Computed values

[harmonic transition-state theory on rev-vdW-DF2] splitting of chemisorbed SiH₂I₂ into adsorbed SiH₂I and an iodine adatom on Si-terminated CoSi₂(111) (remark: this method missed its lab check on barriers): log₁₀ of the forward rate constant k_f (s⁻¹) at 200 °C = 9.0, log₁₀ of the forward rate constant k_f (s⁻¹) at 300 °C = 9.6, log₁₀ of the forward rate constant k_f (s⁻¹) at 400 °C = 10.1, log10 of the site-normalized backward rate constant in s⁻¹ at unit coverages, 300 °C = -1.9, common logarithm of the reaction probability per molecule striking the surface from the gas at 300 °C = -2.9
[harmonic transition-state theory on RPBE//rev-vdW-DF2] the reaction HCl* → Cl* + H* on Si-terminated tetragonal MoSi2(112) precovered with 4.8 Cl per nm², 1.24 nm² cell (remark: the surface itself rearranges; the layer rearranges into a higher form than its reference, and a lower one may exist; the reactant is unbound in this method, so this means little): log₁₀ of the forward rate constant k_f (s⁻¹) at 200 °C = 5.2, log₁₀ of the forward rate constant k_f (s⁻¹) at 300 °C = 6.5, log₁₀ of the forward rate constant k_f (s⁻¹) at 400 °C = 7.4
[harmonic transition-state theory on r2SCAN+rVV10//rev-vdW-DF2] dissociation of adsorbed HCN into adsorbed CH and N on N-precovered Ru(0001) (5.9 N atoms per nm²), slab cell with a surface area of 1.02 nm² (remark: the same calculation in rev-vdW-DF2 missed its lab check on clean surfaces' barriers; the barrier may be too high, as the path starts above the reactants' lowest state): log₁₀ of the forward rate constant k_f (s⁻¹) at 200 °C = -0.6, log₁₀ of the forward rate constant k_f (s⁻¹) at 300 °C = 1.7, log₁₀ of the forward rate constant k_f (s⁻¹) at 400 °C = 3.4, log10 of the site-normalized backward rate constant in s⁻¹ at unit coverages, 300 °C = -0.9
[harmonic transition-state theory on rev-vdW-DF2] the reaction CH2OH* → CHOH* + H* on Co(0001) (remark: this method missed its lab check on barriers): log₁₀ of the forward rate constant k_f (s⁻¹) at 200 °C = 10.2, log₁₀ of the forward rate constant k_f (s⁻¹) at 300 °C = 10.8, log₁₀ of the forward rate constant k_f (s⁻¹) at 400 °C = 11.2, log10 of the site-normalized backward rate constant in s⁻¹ at unit coverages, 300 °C = 7.1
[harmonic transition-state theory on optB88-vdW//rev-vdW-DF2] Langmuir–Hinshelwood step BH₃* + Br* → BH₂* + HBr* on the (110) surface of Mo precovered with 6.2 Br per nm², slab cell with a surface area of 1.12 nm² (remark: the same calculation in rev-vdW-DF2 missed its lab check on clean surfaces' barriers; the barrier may be too high, as the path starts above the reactants' lowest state): lg(k_f/s⁻¹) at 200 °C, site-normalised, unit coverages = -14.0, lg(k_f/s⁻¹) at 300 °C, site-normalised, unit coverages = -9.1, lg(k_f/s⁻¹) at 400 °C, site-normalised, unit coverages = -5.7, log10 of the site-normalized backward rate constant in s⁻¹ at unit coverages, 300 °C = 6.3
[harmonic transition-state theory on rev-vdW-DF2] H loss from CH₃CCH* to give CH₃CC* and H* on the N-terminated (10-11) facet of epsilon-TaN (remark: this method missed its lab check on barriers): log₁₀ of the forward rate constant k_f (s⁻¹) at 200 °C = 0.9, log₁₀ of the forward rate constant k_f (s⁻¹) at 300 °C = 3.2, log₁₀ of the forward rate constant k_f (s⁻¹) at 400 °C = 4.8, log10 of the site-normalized backward rate constant in s⁻¹ at unit coverages, 300 °C = 2.4, common logarithm of the reaction probability per molecule striking the surface from the gas at 300 °C = 0.0
[harmonic transition-state theory on r2SCAN+rVV10//rev-vdW-DF2] splitting of chemisorbed SiHF₂ into adsorbed SiHF and a fluorine adatom on Si-terminated Mo₃Si(110) (remark: the same calculation in rev-vdW-DF2 missed its lab check on barriers): log₁₀ of the forward rate constant k_f (s⁻¹) at 200 °C = 7.6, log₁₀ of the forward rate constant k_f (s⁻¹) at 300 °C = 8.4, log₁₀ of the forward rate constant k_f (s⁻¹) at 400 °C = 9.1, log10 of the site-normalized backward rate constant in s⁻¹ at unit coverages, 300 °C = 10.4
[harmonic transition-state theory on r2SCAN+rVV10//rev-vdW-DF2] splitting of chemisorbed HCO into adsorbed CO and a hydrogen adatom on Si-terminated TaSi₂(10-12) (remark: the same calculation in rev-vdW-DF2 missed its lab check on barriers; the surface itself rearranges): log₁₀ of the forward rate constant k_f (s⁻¹) at 200 °C = 4.9, log₁₀ of the forward rate constant k_f (s⁻¹) at 300 °C = 6.5, log₁₀ of the forward rate constant k_f (s⁻¹) at 400 °C = 7.6, log10 of the site-normalized backward rate constant in s⁻¹ at unit coverages, 300 °C = 2.8
[harmonic transition-state theory on RPBE//rev-vdW-DF2] reaction SiCl₂F* → SiClF* + Cl* on Ru/Si-terminated CsCl-type RuSi(110) (remark: the saddle is mainly another motion than the bond's breaking): log₁₀ of the forward rate constant k_f (s⁻¹) at 200 °C = 3.7, log₁₀ of the forward rate constant k_f (s⁻¹) at 300 °C = 5.4, log₁₀ of the forward rate constant k_f (s⁻¹) at 400 °C = 6.6, log10 of the site-normalized backward rate constant in s⁻¹ at unit coverages, 300 °C = 8.8
[harmonic transition-state theory on optB88-vdW//rev-vdW-DF2] the reaction CH2OH* → HCHO* + H* on Si-terminated PtSi(011) (axes b < a < c) (remark: the same calculation in rev-vdW-DF2 missed its lab check on barriers): log₁₀ of the forward rate constant k_f (s⁻¹) at 200 °C = 3.7, log₁₀ of the forward rate constant k_f (s⁻¹) at 300 °C = 5.1, log₁₀ of the forward rate constant k_f (s⁻¹) at 400 °C = 6.0, log10 of the site-normalized backward rate constant in s⁻¹ at unit coverages, 300 °C = -2.3
[harmonic transition-state theory on optB88-vdW//rev-vdW-DF2] CH₃C* → CH₃* + C* on Al-terminated γ-TiAl(110) (remark: the same calculation in rev-vdW-DF2 missed its lab check on barriers): log₁₀ of the forward rate constant k_f (s⁻¹) at 200 °C = -0.6, log₁₀ of the forward rate constant k_f (s⁻¹) at 300 °C = 1.7, log₁₀ of the forward rate constant k_f (s⁻¹) at 400 °C = 3.4
[harmonic transition-state theory on RPBE//rev-vdW-DF2] the reaction N2H4* → NH2NH* + H* on Ir(111) precovered with 1.2 (MeCp) per nm², 1.61 nm² cell: log₁₀ of the forward rate constant k_f (s⁻¹) at 200 °C = 3.9, log₁₀ of the forward rate constant k_f (s⁻¹) at 300 °C = 5.3, log₁₀ of the forward rate constant k_f (s⁻¹) at 400 °C = 6.3, log10 of the site-normalized backward rate constant in s⁻¹ at unit coverages, 300 °C = 6.8
[harmonic transition-state theory on RPBE//rev-vdW-DF2] RhCl(PF₃)(a) → RhCl(a) + PF₃(a) on the rhodium (111) surface: log₁₀ of the forward rate constant k_f (s⁻¹) at 200 °C = 7.3, log₁₀ of the forward rate constant k_f (s⁻¹) at 300 °C = 8.3, log₁₀ of the forward rate constant k_f (s⁻¹) at 400 °C = 9.0, log10 of the site-normalized backward rate constant in s⁻¹ at unit coverages, 300 °C = 9.3
[harmonic transition-state theory on RPBE//rev-vdW-DF2] reaction Co(CH3NC(CH3)NCH2)* → Co* + CH3NC(CH3)NCH2* on Co/Si-terminated CoSi(100) precovered with 6.8 SiCl per nm², slab cell with a surface area of 1.17 nm² (remark: the layer has a lower arrangement that the search missed; the saddle has no imaginary mode on a rigid slab; the layer rearranges into a lower form than its reference): log₁₀ of the forward rate constant k_f (s⁻¹) at 200 °C = 5.4, log₁₀ of the forward rate constant k_f (s⁻¹) at 300 °C = 6.6, log₁₀ of the forward rate constant k_f (s⁻¹) at 400 °C = 7.5
[harmonic transition-state theory on rev-vdW-DF2] the reaction Al(N(CH3)2)(iPr-amd)* → Al(N(CH3)2)* + iPr-amd* on Al/Co-terminated CoAl(110), iPr-amd: N,N'-diisopropylacetamidinate (remark: this method missed its lab check on barriers; the program warned about an electronic state): log₁₀ of the forward rate constant k_f (s⁻¹) at 200 °C = 2.1, log₁₀ of the forward rate constant k_f (s⁻¹) at 300 °C = 4.0, log₁₀ of the forward rate constant k_f (s⁻¹) at 400 °C = 5.2, log10 of the site-normalized backward rate constant in s⁻¹ at unit coverages, 300 °C = 7.2
[harmonic transition-state theory on r2SCAN+rVV10//rev-vdW-DF2] cleavage of hydrogen from surface-bound CH₃CHC, with CH₂CHC and H both staying adsorbed, on C54-TiSi₂(111) terminated by silicon (remark: the same calculation in rev-vdW-DF2 missed its lab check on barriers): log₁₀ of the forward rate constant k_f (s⁻¹) at 200 °C = 0.6, log₁₀ of the forward rate constant k_f (s⁻¹) at 300 °C = 2.8, log₁₀ of the forward rate constant k_f (s⁻¹) at 400 °C = 4.3, log10 of the site-normalized backward rate constant in s⁻¹ at unit coverages, 300 °C = 5.1
[harmonic transition-state theory on rev-vdW-DF2] reaction Al(N(CH3)2)2(acac)* → Al(N(CH3)2)(acac)* + N(CH3)2* on Al-terminated θ-CuAl2(001), acac: acetylacetonate (remark: this method missed its lab check on barriers): log₁₀ of the forward rate constant k_f (s⁻¹) at 200 °C = 1.7, log₁₀ of the forward rate constant k_f (s⁻¹) at 300 °C = 3.8, log₁₀ of the forward rate constant k_f (s⁻¹) at 400 °C = 5.3, log10 of the site-normalized backward rate constant in s⁻¹ at unit coverages, 300 °C = 3.0, common logarithm of the reaction probability per molecule striking the surface from the gas at 300 °C = 0.0
[harmonic transition-state theory on rev-vdW-DF2] reaction Ni(CH3N(CH3)CH2C(CH3)O)* → Ni* + CH3N(CH3)CH2C(CH3)O* on Ni-terminated δ-Ni2Si(100) (axes b < a < c) (remark: this method missed its lab check on barriers; no saddle, as the path falls straight to the products): log₁₀ of the forward rate constant k_f (s⁻¹) at 200 °C = 8.3, log₁₀ of the forward rate constant k_f (s⁻¹) at 300 °C = 9.1, log₁₀ of the forward rate constant k_f (s⁻¹) at 400 °C = 9.6, log10 of the site-normalized backward rate constant in s⁻¹ at unit coverages, 300 °C = 10.0
[harmonic transition-state theory on r2SCAN+rVV10//rev-vdW-DF2] the reaction Sc(cyclo[CCHCHCHCH])CpCl* → ScCpCl* + cyclo[CCHCHCHCH]* on Al/Sc-terminated Al3Sc(111) (remark: the same calculation in rev-vdW-DF2 missed its lab check on barriers): log₁₀ of the forward rate constant k_f (s⁻¹) at 200 °C = 5.5, log₁₀ of the forward rate constant k_f (s⁻¹) at 300 °C = 6.8, log₁₀ of the forward rate constant k_f (s⁻¹) at 400 °C = 7.7, log10 of the site-normalized backward rate constant in s⁻¹ at unit coverages, 300 °C = 8.2
[harmonic transition-state theory on RPBE//rev-vdW-DF2] the reaction Al(N(CH3)2)2(Cp)* → Al(N(CH3)2)2* + (Cp)* on Al-terminated Al3Ti(110) (remark: the barrier may be too low, as DFT didn't follow the whole path): log₁₀ of the forward rate constant k_f (s⁻¹) at 200 °C = 9.0, log₁₀ of the forward rate constant k_f (s⁻¹) at 300 °C = 9.7, log₁₀ of the forward rate constant k_f (s⁻¹) at 400 °C = 10.2, log10 of the site-normalized backward rate constant in s⁻¹ at unit coverages, 300 °C = 2.4, common logarithm of the reaction probability per molecule striking the surface from the gas at 300 °C = -5.5
[harmonic transition-state theory on RPBE//rev-vdW-DF2] surface reaction SiF₄_ads → SiF₃_ads + F_ads on Ti₅Si₃(0001), Si/Ti termination (remark: the program warned about an electronic state; the barrier may be too low, as DFT didn't follow the whole path): log₁₀ of the forward rate constant k_f (s⁻¹) at 200 °C = 12.2, log₁₀ of the forward rate constant k_f (s⁻¹) at 300 °C = 12.4, log₁₀ of the forward rate constant k_f (s⁻¹) at 400 °C = 12.5, common logarithm of the reaction probability per molecule striking the surface from the gas at 300 °C = -0.1
[harmonic transition-state theory on rev-vdW-DF2] reaction CH₂CHCHCHCHCHCC* + O* → CHCHCHCHCHCHCC* + OH* on the Cu(111) surface (remark: this method missed its lab check on barriers): lg(k_f/s⁻¹) at 200 °C, site-normalised, unit coverages = 4.3, lg(k_f/s⁻¹) at 300 °C, site-normalised, unit coverages = 5.8, lg(k_f/s⁻¹) at 400 °C, site-normalised, unit coverages = 6.8, log10 of the site-normalized backward rate constant in s⁻¹ at unit coverages, 300 °C = 6.3
[harmonic transition-state theory on RPBE//rev-vdW-DF2] SiH₂CH₃* -> SiHCH₃* + H* on RhSi(011) with the MnP structure, Si-terminated, in the b < a < c setting: log₁₀ of the forward rate constant k_f (s⁻¹) at 200 °C = 11.2, log₁₀ of the forward rate constant k_f (s⁻¹) at 300 °C = 11.6, log₁₀ of the forward rate constant k_f (s⁻¹) at 400 °C = 11.8, log10 of the site-normalized backward rate constant in s⁻¹ at unit coverages, 300 °C = 10.4
[harmonic transition-state theory on optB88-vdW//rev-vdW-DF2] the reaction CH2OH* → CH2* + OH* on Al-terminated Al3Ta(110) (remark: the same calculation in rev-vdW-DF2 missed its lab check on barriers): log₁₀ of the forward rate constant k_f (s⁻¹) at 200 °C = 7.6, log₁₀ of the forward rate constant k_f (s⁻¹) at 300 °C = 8.7, log₁₀ of the forward rate constant k_f (s⁻¹) at 400 °C = 9.5, log10 of the site-normalized backward rate constant in s⁻¹ at unit coverages, 300 °C = -4.4
[harmonic transition-state theory on optB88-vdW//rev-vdW-DF2] Al–I bond cleavage in Al(acac)I* giving Al(acac)* + I* on IrAl(110) with Al/Ir termination, acac: acetylacetonate (remark: the same calculation in rev-vdW-DF2 missed its lab check on barriers; DFT didn't follow the whole path): log₁₀ of the forward rate constant k_f (s⁻¹) at 200 °C = 12.3, log₁₀ of the forward rate constant k_f (s⁻¹) at 300 °C = 12.6, log₁₀ of the forward rate constant k_f (s⁻¹) at 400 °C = 12.9, log10 of the site-normalized backward rate constant in s⁻¹ at unit coverages, 300 °C = 8.6
[harmonic transition-state theory on r2SCAN+rVV10//rev-vdW-DF2] reaction NbH3Cp2* → NbH2Cp2* + H* on Si-terminated NbSi2(10-12) (remark: the same calculation in rev-vdW-DF2 missed its lab check on barriers; the surface itself rearranges): log₁₀ of the forward rate constant k_f (s⁻¹) at 200 °C = 10.6, log₁₀ of the forward rate constant k_f (s⁻¹) at 300 °C = 10.9, log₁₀ of the forward rate constant k_f (s⁻¹) at 400 °C = 11.1, log10 of the site-normalized backward rate constant in s⁻¹ at unit coverages, 300 °C = 0.7, common logarithm of the reaction probability per molecule striking the surface from the gas at 300 °C = 0.0
[harmonic transition-state theory on optB88-vdW//rev-vdW-DF2] the reaction Ni(acac)2* → Ni(CH3C(O)CC(CH3)O)(acac)* + H* on Al/Ni-terminated NiAl(110) precovered with 7.3 CH3 per nm², 1.64 nm² cell, acac: acetylacetonate (remark: the same calculation in rev-vdW-DF2 missed its lab check on clean surfaces' barriers; may be too fast, as any rise to the separated fragments isn't counted): log₁₀ of the forward rate constant k_f (s⁻¹) at 200 °C = -11.5, log₁₀ of the forward rate constant k_f (s⁻¹) at 300 °C = -7.6, log₁₀ of the forward rate constant k_f (s⁻¹) at 400 °C = -4.8, decadic logarithm of the reactive sticking coefficient at 300 °C in the absence of blocking by the layer = -16.7
[harmonic transition-state theory on rev-vdW-DF2] hydrogen transfer from cyclo[CH(SiH₂)CHCHCHCH]* to the Sc/Si-terminated ScSi(010) surface (forming cyclo[CH(SiH)CHCHCHCH]* + H*, axes c < a < b) (remark: this method missed its lab check on barriers; the program warned about an electronic state): log₁₀ of the forward rate constant k_f (s⁻¹) at 200 °C = 6.9, log₁₀ of the forward rate constant k_f (s⁻¹) at 300 °C = 8.0, log₁₀ of the forward rate constant k_f (s⁻¹) at 400 °C = 8.8, log10 of the site-normalized backward rate constant in s⁻¹ at unit coverages, 300 °C = 7.8
[harmonic transition-state theory on optB88-vdW//rev-vdW-DF2] reaction AlH3(N(CH3)3)* → AlH3* + N(CH3)3* on Al-terminated RuAl(100) precovered with 14.9 Al per nm², slab cell with a surface area of 1.07 nm² (remark: the same calculation in rev-vdW-DF2 missed its lab check on clean surfaces' barriers; a bond is so stretched that an adsorbate may be little more than its pieces; an adsorbed state may be short-lived; the barrier may be far too high, as the path may not begin at the reactant's lowest pose; the layer is metastable; only an estimate, as no saddle converged; may be too fast, as any rise to the separated fragments isn't counted): log₁₀ of the forward rate constant k_f (s⁻¹) at 200 °C = 7.7, log₁₀ of the forward rate constant k_f (s⁻¹) at 300 °C = 8.8, log₁₀ of the forward rate constant k_f (s⁻¹) at 400 °C = 9.5
[harmonic transition-state theory on r2SCAN+rVV10//rev-vdW-DF2] surface reaction CHNH₂(a) → NH₂(a) + CH(a) on NiSi(010) terminated by both Ni and Si atoms (cell with b < a < c) (remark: the same calculation in rev-vdW-DF2 missed its lab check on barriers): log₁₀ of the forward rate constant k_f (s⁻¹) at 200 °C = 4.0, log₁₀ of the forward rate constant k_f (s⁻¹) at 300 °C = 5.7, log₁₀ of the forward rate constant k_f (s⁻¹) at 400 °C = 6.9, log10 of the site-normalized backward rate constant in s⁻¹ at unit coverages, 300 °C = -0.8
[harmonic transition-state theory on rev-vdW-DF2] CHNH₂(a) → NH₂(a) + CH(a) on the platinum (111) surface (remark: this method missed its lab check on barriers): log₁₀ of the forward rate constant k_f (s⁻¹) at 200 °C = 1.0, log₁₀ of the forward rate constant k_f (s⁻¹) at 300 °C = 3.3, log₁₀ of the forward rate constant k_f (s⁻¹) at 400 °C = 4.9, log10 of the site-normalized backward rate constant in s⁻¹ at unit coverages, 300 °C = 2.0